First-principles data

[hybrid DFT (HSE06)] RuRhAl2 [Fm-3m], neutral Al-on-Rh antisite, 32-atom cell, from the pure elements (remark: doubtful: it includes the strain energy of another functional's geometry): formation energy = 1.85 eV
[optPBE-vdW] UOs2 [P63/mmc], (10-10) facet, 14.0 Å thick layer: density of states within about 0.2 eV of the Fermi level = 1.929 states/eV per atom